First-principles data

1. O-deficient site (V_O) with added H close to the a-Hf₀.₅Zr₀.₅O₂/a-SiO₂ interface, 1.2 Å deep in a-Hf₀.₅Zr₀.₅O₂, measured from interface 1: r2SCAN (remark: one site in one model; a nearby site is lower; a lower state of another sort isn't counted; a lower structure may be missing; the passivant doesn't stay bonded at the defect; includes a wider rearrangement of the stack; not checked against measurements) H binding energy relative to interstitial H 4.5 Å into a-Hf₀.₅Zr₀.₅O₂, positive if bound, EF at the VBM of a-Hf₀.₅Zr₀.₅O₂ 0.05 eV, binding energy relative to interstitial H 4.5 Å into amorphous Hf₀.₅Zr₀.₅O₂, bound positive, midgap Fermi level of amorphous Hf₀.₅Zr₀.₅O₂ 0.05 eV